According to HSE06 on r2SCAN geometries, an In atom (bonded to 5 O; 3.76 Å from the defect) at interstitial H (charge -1; as a hydroxyl; nearest metals In at 2.3 Å, Zn at 2.4 Å, In at 2.5 Å, Zn at 2.5 Å and In at 2.7 Å) in non-crystalline In–Ga–Zn oxide with [In]:[Ga]:[Zn] = 4:1:1 (remark: such values missed their lab check, which had only other elements; a learned potential made the glass; it may ionize in a larger cell; metals trap two of the electrons, and in HSE06 such forms are almost never as stable as charge +1) has a quadrupole coupling C_Q of ¹¹⁵In of 160 MHz.
At the transition-state theory on ωB97M-V//r2SCAN+rVV10 level, the reaction [C5H15N2Si]* + Ru(tmm)(CO)3 → [C5H15N2Si]Ru(tmm)(CO)2* + CO (Ru(tmm)(CO)3 = tricarbonyl(trimethylenemethane)ruthenium) at a full inhibitor layer of tris(dimethylamino)(methyl)silane (bound by SiMe(NMe2)3 + H* → SiC5H15N2* + C2H7N; 1.4 per nm²), less one molecule per cell, on amorphous SiO2 with 4.1 OH per nm² (1.45 nm² cell, gas at 10 Pa) (remark: not checked against measurements; an unconfirmed saddle; one patch of a glass that a learned potential made; the slab has a lower form; with estimated vibrations) shows a log10 of the net rate per site in s⁻¹, ignoring competing reactions (150 °C) of -21.6, a log10 of the net rate per site in s⁻¹, ignoring competing reactions (250 °C) of -17.7 and a log10 of the net rate per site in s⁻¹, ignoring competing reactions (350 °C) of -15.1.
According to scalar-relativistic LDA, an isolated neutral Mo–Te atom pair (CM-frame energies, classical scattering off the repulsive wall of the lowest electronic state found) (remark: not checked against measurements) has a momentum-transfer cross section (at 100 eV) of 5.46 Å², a momentum-transfer cross section (at 300 eV) of 3.46 Å², a momentum-transfer cross section (at 1000 eV) of 1.90 Å² and a momentum-transfer cross section (at 3000 eV) of 1.03 Å².
At the LAK on r2SCAN geometries level, an O atom (bonded to 3 In; to 4 In without the defect; 3.07 Å from the defect) at an O vacancy holding one H (charge -1; as H on metal; the missing O was bonded to 3 In; nearest metals In at 2.1 Å, In at 2.4 Å, In at 2.5 Å, In at 3.2 Å and In at 3.6 Å) in glassy In<sub>2</sub>O<sub>3</sub> (remark: such values missed their lab check; a learned potential made the glass; it may ionize in a larger cell; metals trap two of the electrons, and in HSE06 such forms are almost never as stable as charge +1; includes a lasting rearrangement of the glass) shows a quadrupole coupling C_Q of ¹⁷O of 5.08 MHz.
At the harmonic transition-state theory on RPBE//rev-vdW-DF2 level, the reaction Al(N(CH3)3)* → Al* + N(CH3)3* on Al-terminated γ-TiAl(110) (remark: may include the slab's own magnetism) shows a log10 of the forward rate constant in s⁻¹ (200 °C) of 6.7, a log10 of the forward rate constant in s⁻¹ (300 °C) of 7.8, a log10 of the forward rate constant in s⁻¹ (400 °C) of 8.7 and a log10 of the backward rate constant in s⁻¹ (300 °C, per site at unit coverages) of 10.3.
At the r2SCAN+rVV10 level, single In atom on unsupported graphene with a six-carbon pore, one hexagon in size, whose 6 pore-edge atoms are substituted by N (adatom at its binding site) (remark: this method missed its lab check) shows a distance from the sheet's mid-plane of 0.79 Å.
At the PBEsol on HSE06 geometries level, Ge<sub>N</sub> in beta-trisilicon tetranitride (P6<sub>3</sub>/m) (charge 0, spin 1/2, on the N site with 3 Si at a mean 1.73 Å, about C3h symmetry, nucleus: N with 3 Si at 1.76 Å, 2.84 Å from the atom with the most spin, mean of 2 alike) (remark: this charge is never the stable one) shows an isotropic ¹⁴N hyperfine coupling a of 20.5 MHz, an axial ¹⁴N hyperfine coupling b (A∥ = a + 2b) of 4.65 MHz, a quadrupole coupling eQVzz/h of ¹⁴N of -2.07 MHz and a net spin on the atom (in its Voronoi cell) of 0.102 electrons.
According to PBE0-D3(BJ)//ωB97X-D3(BJ), gaseous Hf(NEtMe)⁺ (singlet, cation of: (ethylmethylamido)hafnium) has an electronic energy of the triplet relative to the singlet of 0.30 eV.
At the r2SCAN-D4//ωB97X-D3(BJ) level, gaseous FeOBr2⁻ (sextet, anion of: dibromooxoiron) (remark: the quartet is spin-contaminated, so the true gap may differ much) shows an electronic energy of the quartet relative to the sextet of 0.51 eV.
At the harmonic transition-state theory on optB88-vdW//rev-vdW-DF2 level, the elementary step CH<sub>2</sub>CHCHCO* + * → CHCHCHCO* + H* on Rh(111) (remark: the same calculation in rev-vdW-DF2 missed its lab check on barriers) shows a log10 of the forward rate constant in s⁻¹ (200 °C) of 7.1, a log10 of the forward rate constant in s⁻¹ (300 °C) of 8.1, a log10 of the forward rate constant in s⁻¹ (400 °C) of 8.8, a log10 of the backward rate constant in s⁻¹ (300 °C, per site at unit coverages) of 8.3 and a log10 of the reaction probability per collision from the gas (300 °C) of 0.0.
At the PBEsol on rescaled r2SCAN geometries level, cleavage on the (310) plane of Cu (Fm-3m) (cut between atomic planes 0.56 Å apart) (remark: not checked against measurements) shows a relaxed work of separation (both faces together, in the 1×1 cell) of 3.98 J/m², a rigid work of separation (both faces together, unrelaxed) of 4.09 J/m² and a peak traction (in rigid separation, estimated at r2SCAN's peak opening) of 24.4 GPa.
According to r2SCAN, Si<sub>O</sub> in ferroelectric orthorhombic zirconium(IV) oxide (4a site, nearest neighbours 3 Zr + 1 O, d<sub>avg</sub> = 2.23 Å) has a distance from the Si atom to its nearest neighbour, O (charge 0) of 1.78 Å, a displacement of the Si atom from the lattice site (charge 0) of 0.91 Å, a distance from the Si atom to its nearest neighbour, Zr (charge -2) of 2.42 Å and a displacement of the Si atom from the lattice site (charge -2) of 0.80 Å.